1. Rb2TeO2F4 in C2/m, (110) surface, 15.6 Å film: hybrid DFT (HSE06) ⟨dNN⟩ 2.121 Å, geometric slab thickness excluding atomic radii 13.70 Å, minimum atomic pair distance r_min 1.795 Å
2. Pt2Th(0 0 1) surface in I4/mmm, tetragonal, 7.2 Å thick layer: DFT (r2SCAN) mean density of states in a window of roughly ±0.2 eV centred on EF 0.318 states/eV per atom